Rb5ClI4 [Immm], (001) surface plane, 12.7 Å thick layer | r2SCAN meta-GGA | ionization potential: 5.1 eV